Computed values

formula & symmetry & system & method & remark & result \\
\hline
triclinic Al2GaPSb2 & #1 & germanium replacing antimony (Ge_{Sb}) (site 2 of 4), on 1 of 8 sublattice sites & HSE06 & doubtful: it includes the strain energy of another functional's geometry & ΔE_sub 1.0 eV \\
tetragonal Al2Ga3As2Sb3 & #119 & - & HSE06 & - & volume per atom 26 Å³ per atom \\